Computed values

NaCl-type barium telluride / GW (G₀W₀@r²SCAN) / calculated energy band gap 3.03 eV
Ca2CoGa3 (P63/mmc) / r2SCAN meta-GGA / Ca-site Vzz 1.87 ×10²¹ V/m² / Ca-site field-gradient asymmetry parameter 0.01 / Ca quadrupolar coupling magnitude 1.85 MHz / highest nuclear quadrupole resonance frequency of calcium 0.396 MHz / Co-site Vzz -0.72 ×10²¹ V/m² / Co-site field-gradient asymmetry parameter 0.79
MnTi5S10 (P-3m1, #164) / r²SCAN+rVV10 / volume per atom 18.5 Å³ per atom
LiCuNp2O2Te2 (P-4m2, #115) / r2SCAN meta-GGA / mean Bader charge on lithium atoms 0.86 e / mean Bader charge on copper atoms 0.12 e / mean Bader charge on neptunium atoms 2.00 e / mean Bader charge on oxygen atoms -1.35 e / mean Bader charge on tellurium atoms -1.14 e
YCoZn (C2/m, #12) / r2SCAN meta-GGA / log-log slope of magnetic moment versus volume 1.29 / bulk modulus 84.2 GPa
La4AsPSe2 (P2/m) / r²SCAN+rVV10 / reflectivity (450 nm) 28 % / reflectivity (550 nm) 24 % / reflectivity (633 nm) 15 % / reflectivity (650 nm) 14 %
La2ScSi2 (P4/mbm) / r2SCAN meta-GGA / average interband contribution to Im(ε) in the 800–2500 nm range 24
C14H18Cl2N2Pt (P2_1/c, #14) / r²SCAN+rVV10 / energy above the convex hull 152 meV atom⁻¹ / E_coh per atom 4.71 eV atom⁻¹ / density 2.20 g/cm3 / formation energy per atom including spin-orbit coupling -0.163 eV atom⁻¹
Ba2Y3S6 (C2/m) / r²SCAN+rVV10 / interband part of Im ε(ω) at a photon energy of 3 eV 0.20 / interband part of Im ε(ω) at a photon energy of 5 eV 3.6
FeAl2SnO6 (P1, #1) / r²SCAN+U / Fe-site Vzz 18.5 ×10²¹ V/m² / Fe-site field-gradient asymmetry parameter 0.12 / Sn-site Vzz 6.15 ×10²¹ V/m² / Sn-site field-gradient asymmetry parameter 0.17
KMnF3 (potassium manganese trifluoride) (Imma, #74) / r²SCAN+U / mean Bader charge on potassium atoms 0.90 e / mean Bader charge on manganese atoms 1.64 e / mean Bader charge on fluorine atoms -0.85 e
Mg2C3 (C2/m) / r2SCAN meta-GGA / electron effective mass at 7° from the normal to the ab plane 0.17 m0 / b-axis electron effective mass 0.56 m0 / electron effective mass in a direction tilted 7 degrees from the a axis 1.5 m0
Ca3Mg2In9 (Immm, #71) / r2SCAN meta-GGA / unscreened Drude ħω_p 4.40 eV / lowest principal unscreened plasma frequency 4.13 eV / lowest volume plasmon energy Ep 11.42 eV / negative of the ratio of the real to the imaginary part of the permittivity at 633 nm 0.10 / percentage of solar radiation absorbed by an opaque slab 34 % / VLT (10 nm film) 14 %
C9H9NO2S (P-1, #2) / r²SCAN+rVV10 / C45 -3.4 GPa / C46 -2.3 GPa / C56 -0.4 GPa
roemerite (Fe3(SO4)4·14H2O) / r²SCAN+U+rVV10 / oxygen 2p occupation number per atom 5.0 / occupied O 2p band center relative to the valence band maximum -5.66 eV
Sr2NiPdIn4 (Amm2, #38) / r2SCAN meta-GGA / volume per atom 24.1 Å³ per atom